DFT results

According to OFR2, Pt₃In₄ in #65 has a DOS within ~0.2 eV of EF of 0.253 states/eV per atom.
According to r2SCAN+D4, BeZn₃S₄ in #215 has a V/N of 18 Å^3/atom.